Simulation summary

crystal & case & functional & remark & bond distance R(Si–Si) [angstrom] & minimum Si–Ge bond length [angstrom] & max. Si-Ge bond distance [angstrom] & length of the Si-N bond to the adsorbed species [angstrom] \\
\hline
p(2×2) asymmetric-dimer phase of clean Si₀.₅Ge₀.₅(100) & surface Si atom (bonded to Si and 2 Ge, and to N of the adsorbate; 0.5 Å below the adsorbate-free surface's top heavy atom) beside intact adsorbed trisilylamine, at a coverage of 0.82/nm² & r2SCAN+rVV10 & one random arrangement of the alloy; at best metastable, as a reacted form is lower & 2.39 & 2.44 & 2.51 & 1.97 \\